Crystal  System  Theory  Remark  Result
amorphous 46.8Bi2O3–38.7HfO2–14.5Ta2O5 (mol%)  -  r²SCAN+rVV10  a learned potential made the glass  Cahill-Pohl minimum thermal conductivity at 300 K 0.57 W/(m K); Cahill-Pohl minimum thermal conductivity at high temperature 0.60 W/(m K); longitudinal speed of sound 3.20 km/s; transverse speed of sound 1.72 km/s
amorphous B0.53Mg0.47O0.784N0.32  -  r²SCAN+rVV10  a learned potential made the glass  harmonic heat capacity (500 K) 1.19 J/(g K); harmonic heat capacity (600 K) 1.27 J/(g K)
amorphous 67.5HfO2–18.3Al2O3–7.1TiO2–7.1ZrO2 (mol%)  -  r²SCAN+rVV10  a learned potential made the glass; this method failed its lab check; its conductivities tend to be low  Allen-Feldman thermal conductivity at 300 K 0.862 W/(m K); thermal diffusivity at 300 K 0.341 mm²/s
amorphous Te33.33O66.67  interstitial K (K(i)), mean over sites  hybrid DFT (HSE06)  this method missed its lab check; a learned potential made the glass; only 3 of 6 sites gave a value  vertical level above valence band (charge 0 to +1) 0.56 eV; vertical level below conduction band (charge 0 to +1) 3.39 eV